Computed values

association complex formed by WH(O)₂Cl and BH₃ in the gas phase before they exchange ligands to yield WH₂(O)₂ and BH₂Cl, singlet spin state; ωB97X-D3(BJ); r(W–Cl) of the scissile bond 2.27 Å; W-Cl Mayer bond order (bond broken by the reaction) 1.10; r(B–H) of the scissile bond 1.24 Å; B-H Mayer bond order (bond broken by the reaction) 0.76; r_W–H (bond formed during the reaction) 2.14 Å; Mayer bond order of the W–H bond formed in the reaction 0.18
the reactant complex of the gas-phase reaction WCl5 + Si(NH2)(OSiH3)3 → W(NHSi(OSiH3)3)Cl4 + HCl, doublet; second reactant: a molecular model of an amino group on oxide; surface modeled: silicon oxynitride; ωB97X-D3(BJ); r(W–Cl) of the scissile bond 2.28 Å; W-Cl Mayer bond order (bond broken by the reaction) 1.14; r(H–N) of the scissile bond 1.02 Å; H-N Mayer bond order (bond broken by the reaction) 0.91; r_W–N (bond formed during the reaction) 2.26 Å; Mayer bond order of the W–N bond formed in the reaction 0.49